Q: What does transition-state theory on rev-vdW-DF2//r2SCAN+rVV10 give for the etch step CH3Cl(g) → CH3 (on 1 O) + Cl (on 2 Zr) (CH3Cl breaking its C-Cl bond) on m-ZrO2(001), clean surface (1.07 nm² cell) (remark: not checked against measurements; the surface is metastable, as it has a lower form)?
A: The log10(rate/s⁻¹) per free site, from the gas at 1 Torr and 250 °C is -7.4, the log10(rate/s⁻¹) per free site, from the gas at 1 Torr and 600 °C is -3.4, the base-10 logarithm of the forward rate constant in s⁻¹ at 25 °C, with the adsorbed state as the initial state is -14.9, the base-10 logarithm of the forward rate constant in s⁻¹ at 250 °C, with the adsorbed state as the initial state is -3.0 and the base-10 logarithm of the forward rate constant in s⁻¹ at 600 °C, with the adsorbed state as the initial state is 3.3.

Q: What does transition-state theory on RPBE//r2SCAN+rVV10 give for the etch step (*Si)(*SiH)2SiH + NF2(g) → (*Si)(*SiH)2Si• + NHF2(g) (NF2• taking H) on H-terminated Si(110) (one H per surface Si atom) (1.25 nm² cell) (remark: r2SCAN+rVV10 missed its lab check on barriers; semilocal DFT tends to lower or remove radicals' barriers)?
A: The log10(r/s⁻¹) for barrier crossing per vacant site from the gas at 1 Torr and 25 °C is -5.7, the log10(r/s⁻¹) for barrier crossing per vacant site from the gas at 1 Torr and 250 °C is -2.1 and the log10(r/s⁻¹) for barrier crossing per vacant site from the gas at 1 Torr and 600 °C is 0.0.

Task: estimate the transition-state theory on ωB97M-V//r2SCAN+rVV10 result for the reaction O-GaCl2* + H → O-GaCl* + HCl (ligand's removal by a hydrogen atom; following O-H* + GaCl3 → O-GaCl2* + HCl; the grafted Ga is bonded to one O and one OH of the surface) on α-cristobalite SiO2(101) with 4.9 single silanols per nm² (1.63 nm² cell) (remark: not checked against measurements).
Answer: log10(rate/s⁻¹) per free site from the gas at 1 Torr, 100 °C -3.3, log10(rate/s⁻¹) per free site from the gas at 1 Torr, 200 °C -1.4, log10(rate/s⁻¹) per free site from the gas at 1 Torr, 300 °C -0.2 and log10(rate/s⁻¹) per free site from the gas at 1 Torr, 400 °C 0.7

Q: What does transition-state theory on HSE06-D3(BJ)//r2SCAN+rVV10 give for the reaction H2S(g) → SH* + H* (dissociative adsorption; SH goes to the In atom and H to the P atom) at two bonded surface atoms (bare In and bare P) on clean InP (111)A substrate with the (2×2) surface structure (1.80 nm² cell) (remark: r2SCAN+rVV10 missed its lab check on barriers)?
A: The log10(rate/s⁻¹) per free site from the gas at 1 Torr, 400 °C is 2.6, the log10(rate/s⁻¹) per free site from the gas at 1 Torr, 550 °C is 2.6, the log10(rate/s⁻¹) per free site from the gas at 1 Torr, 700 °C is 2.7, the base-10 logarithm of the rate constant (s⁻¹) at 400 °C, with the adsorbed state as the initial state is 8.8, the base-10 logarithm of the rate constant (s⁻¹) at 550 °C, with the adsorbed state as the initial state is 9.4 and the base-10 logarithm of the rate constant (s⁻¹) at 700 °C, with the adsorbed state as the initial state is 9.8.

Task: estimate the transition-state theory on r2SCAN+rVV10 result for the reaction SiH2Cl2(g) + Cl* → H* + SiHCl3(g) (exchange with a surface group; the two bonds swap partners) at a surface Ge atom on Ge(001)-(2×1):Cl (2.56 nm² cell) (remark: not checked against measurements).
Answer: log10(rate/s⁻¹) per free site from the gas at 1 Torr, 300 °C -8.8, log10(rate/s⁻¹) per free site from the gas at 1 Torr, 400 °C -7.2, log10(rate/s⁻¹) per free site from the gas at 1 Torr, 500 °C -6.1, base-10 logarithm of the rate constant (s⁻¹) at 300 °C, with the adsorbed state as the initial state 0.7, base-10 logarithm of the rate constant (s⁻¹) at 400 °C, with the adsorbed state as the initial state 2.4 and base-10 logarithm of the rate constant (s⁻¹) at 500 °C, with the adsorbed state as the initial state 3.6

Q: What does transition-state theory on ωB97M-V//r2SCAN+rVV10 with a CCSD(T) cluster correction give for the etch step (*N)2(*NH)SiF + HF(g) → (*N)2SiF2···*NH2 (HF adding across the Si-N back bond (to *NH), with a neighbouring group of the surface as the proton's relay) on β-Si3N4(0001) surface with 6.0 NH2 and 6.0 NH groups per nm² (1.50 nm² cell) (remark: r2SCAN+rVV10 missed its lab check on barriers; a higher saddle may lie on the way; other bonds change too)?
A: The log10(rate/s⁻¹) per free site, from the gas at 1 Torr and 250 °C is -6.5, the log10(rate/s⁻¹) per free site, from the gas at 1 Torr and 600 °C is -3.2, the base-10 logarithm of the forward rate constant in s⁻¹ at 25 °C, with the adsorbed state as the initial state is -13.0, the base-10 logarithm of the forward rate constant in s⁻¹ at 250 °C, with the adsorbed state as the initial state is -2.3 and the base-10 logarithm of the forward rate constant in s⁻¹ at 600 °C, with the adsorbed state as the initial state is 3.4.

Task: estimate the transition-state theory on rev-vdW-DF2//r2SCAN+rVV10 result for the etch step CHF3(g) → CHF2 (on 2 Ru) + F (on 1 Ru) (CHF3 breaking its C-F bond) on bare ruthenium (0001) facet (1.01 nm² cell) (remark: not checked against measurements; a lower path may exist; its electronic state is in doubt).
Answer: log10(rate/s⁻¹) per free site, from the gas at 1 Torr and 25 °C -21.1, log10(rate/s⁻¹) per free site, from the gas at 1 Torr and 250 °C -10.7, log10(rate/s⁻¹) per free site, from the gas at 1 Torr and 600 °C -4.9 and base-10 logarithm of the forward rate constant in s⁻¹ at 25 °C, with the adsorbed state as the initial state -12.7

Q: What does transition-state theory on HSE06-D3(BJ)//r2SCAN+rVV10 give for the etch step Cl2(g) → 2 Cl (together on the site's own Si), with the surface's Ge-Si (the named bond) and Si-Cl parted, and Ge-Cl formed (the first reaction of Cl2 near the Si-Ge back bond of (*Ge)(*Si)SiCl2; once the site has reacted with 1 Cl2) on Cl-terminated Si0.5Ge0.5(100)-(2×1) surface with one Cl per dimer atom (1.22 nm² cell) (remark: r2SCAN+rVV10 missed its lab check on barriers; a higher saddle may lie on the way; another bond may react more easily; includes the strain of a crowded layer; one random arrangement of the alloy)?
A: The log10(rate/s⁻¹) per free site, from the gas at 1 Torr and 25 °C is -9.7, the log10(rate/s⁻¹) per free site, from the gas at 1 Torr and 250 °C is -4.5, the log10(rate/s⁻¹) per free site, from the gas at 1 Torr and 600 °C is -1.6, the base-10 logarithm of the forward rate constant in s⁻¹ at 25 °C, with the adsorbed state as the initial state is -3.5 and the base-10 logarithm of the forward rate constant in s⁻¹ at 250 °C, with the adsorbed state as the initial state is 3.0.